- amorphous HfO₂ surface bearing 6.7 OH groups per nm², reaction O-H* + Ru(cymene)(chd) → O-Ru(chd)(cymene·H)* (Ru(cymene)(chd) = (1,3-cyclohexadiene)(p-cymene)ruthenium), lateral cell area 1.19 nm², under 10 Pa of gas: transition-state theory on r²SCAN+rVV10 (remark: this method missed its lab check on sticking probabilities; a lower path may exist; one patch of a glass that a learned potential made; with estimated vibrations) log10(A / s⁻¹) for the reaction from the adsorbed state at 250 °C 11.9, base-10 logarithm of the unimolecular rate constant from the adsorbed state in s⁻¹ at 250 °C -2.2